{"formula": "Ba3SnS4O", "sg": "#160", "xc": "GGA-PBEsol", "electron effective mass [m_e]": 0.50}
{"formula": "ordered WSe1.25Te0.75", "sg": "#156", "xc": "optB86b-vdW", "electron effective mass [m_e]": 0.49}
{"formula": "VPtO4", "sg": "#109", "xc": "r²SCAN", "remark": "not the ground state; doubtful", "electron effective mass [m_e]": 2.31}
{"formula": "AgRhPbS4", "sg": "#74", "xc": "TASK", "electron effective mass [m_e]": 0.65}
{"formula": "PbSi7C8", "sg": "#216", "xc": "GFN1-xTB (tight binding)", "electron effective mass [m_e]": 0.47}
{"formula": "Ba4P2S", "sg": "#64", "xc": "HISS+SOC", "electron effective mass [m_e]": 0.27}
{"formula": "Rb3TlCl4", "sg": "I4/mmm", "xc": "r²SCAN", "electron effective mass [m_e]": 0.66}
{"formula": "CsRbTlInO4", "sg": "#10", "xc": "GGA-PBEsol", "electron effective mass [m_e]": 0.28}
{"formula": "CaZnSi2N4", "sg": "#82", "xc": "PBEsol+U", "electron effective mass [m_e]": 0.35}
{"formula": "LaTlS2", "sg": "#160", "xc": "DFT-LDA", "electron effective mass [m_e]": 2.27}
{"formula": "SrPbTeO6", "sg": "#149", "xc": "r²SCAN", "electron effective mass [m_e]": 0.44}
{"formula": "Ge3Sn2S5Se5", "sg": "#156", "xc": "HSE06+D3(BJ)", "electron effective mass [m_e]": 0.38}
{"formula": "Ca4SbTe2Cl", "sg": "#139", "xc": "GGA-PBEsol", "remark": "doubtful", "electron effective mass [m_e]": 0.36}
{"formula": "HfSn2S3Se3", "sg": "#156", "xc": "r2SCAN+D3(BJ)", "electron effective mass [m_e]": 0.45}
{"formula": "YSi2NbO8", "sg": "#119", "xc": "GGA-PBEsol", "remark": "doubtful", "electron effective mass [m_e]": 2.12}
{"formula": "ZrTiGeS6", "sg": "#156", "xc": "r2SCAN+D3(BJ)", "electron effective mass [m_e]": 0.47}
{"formula": "Mg3Zn4Se7", "sg": "#160", "xc": "r²SCAN", "electron effective mass [m_e]": 0.16}
{"formula": "Ba2MgB2S6", "sg": "#12", "xc": "WC", "electron effective mass [m_e]": 0.62}
{"formula": "Pt2Te2ClF3", "sg": "P1", "xc": "r2SCAN+rVV10", "electron effective mass [m_e]": 0.70}
{"formula": "Rb2TaSI5", "sg": "#107", "xc": "r²SCAN", "remark": "doubtful", "electron effective mass [m_e]": 0.95}
{"formula": "Ac4N2SeO2", "sg": "C2/m", "xc": "TM", "electron effective mass [m_e]": 0.46}
{"formula": "Ba2Ca2Ag4AsP3", "sg": "Cm", "xc": "HISS+SOC", "remark": "doubtful", "electron effective mass [m_e]": 0.57}
{"formula": "Sr2AlBiO6", "sg": "#87", "xc": "LDA+U", "electron effective mass [m_e]": 0.38}
{"formula": "Ga2SSe2", "sg": "I41md", "xc": "r²SCAN", "electron effective mass [m_e]": 0.24}
{"formula": "LuFCl2", "sg": "#15", "xc": "PBEsol+SOC", "electron effective mass [m_e]": 0.94}
{"formula": "BaSr2CdTe4", "sg": "P2/m", "xc": "r²SCAN", "remark": "doubtful", "electron effective mass [m_e]": 0.16}
{"formula": "Ca2BiI", "sg": "#166", "xc": "r²SCAN", "electron effective mass [m_e]": 0.41}
{"formula": "Al2B3N4P", "sg": "Imm2", "xc": "GGA-PBEsol", "electron effective mass [m_e]": 0.51}
{"formula": "InGa4P3As2", "sg": "#44", "xc": "r2SCAN+D4", "electron effective mass [m_e]": 0.09}
{"formula": "K2NaVO8", "sg": "I-42m", "xc": "LDA+U", "electron effective mass [m_e]": 3.48}
{"formula": "Ba2SiGeO6", "sg": "#4", "xc": "vdW-DF2", "electron effective mass [m_e]": 0.46}
{"formula": "PbZn4Te2Se3", "sg": "#8", "xc": "rev-vdW-DF2", "electron effective mass [m_e]": 0.80}